Simulation summary

Task: estimate the HSE06 on r²SCAN+rVV10 geometries result for the polar Pca2₁ phase of HfO2 with 6.25 cat.% La and H on 3.12% of anion sites (zero stress, single Hf30La2O62H2 SQS, lowest-energy unconstrained switching path found, 32 f.u. reversed) (remark: not checked against measurements).
Answer: switching barrier 49.8 meV per formula unit

Q: What does DD-r²SCAN give for Pd on Al's site in wurtzite AlN (P63mc) (net spin 1 μB at charge -2 and 0 μB at charge -3)?
A: The mass-weighted displacement ΔQ between the charge states (-2/-3) is 4.45 amu^½ Å and the largest displacement of an atom between the charge states (-2/-3) is 0.38 Å.

Task: estimate the r²SCAN result for lithium in an interstitial position complexed with a barium-for-hafnium substitution in monoclinic hafnium(IV) oxide (P21/c) (defect charge of -1) (remark: such values missed their lab check).
Answer: initial-state O 1s binding-energy shift from the perfect crystal (one atom 3.2 Å from the defect's centre, the higher in value of 2 sorts there) -0.61 eV, initial-state O 1s binding-energy shift from the perfect crystal (one atom 3.4 Å from the defect's centre) 0.00 eV, initial-state O 1s binding-energy shift from the perfect crystal (one atom 3.9 Å from the defect's centre) -0.89 eV, initial-state O 1s binding-energy shift from the perfect crystal (one atom 4.0 Å from the defect's centre) -0.66 eV, initial-state O 1s binding-energy shift from the perfect crystal (one atom 4.1 Å from the defect's centre) -0.10 eV and initial-state O 1s binding-energy shift from the perfect crystal (one atom 4.5 Å from the defect's centre) -0.68 eV

Task: estimate the harmonic transition-state theory on optB88-vdW//rev-vdW-DF2 result for the reaction Ru(cymene)(chd)* → Ru(cymene)* + chd* on Ru(10-15) precovered with 5.9 NH per nm² (1.69 nm² cell, chd: 1,3-cyclohexadiene, cymene: p-cymene) (remark: the same calculation in rev-vdW-DF2 missed its lab check on clean surfaces' barriers; the layer rearranges into a higher form than its reference, and a lower one may exist; an adsorbate's ring lies on the surface, and has nearly left its metal; an adsorbed state may be short-lived; the search may have missed a lower arrangement of the layer; may be too fast, as any rise to the separated fragments isn't counted).
Answer: log10 of the forward rate constant in s⁻¹ (200 °C) 11.8, log10 of the forward rate constant in s⁻¹ (300 °C) 12.1 and log10 of the forward rate constant in s⁻¹ (400 °C) 12.3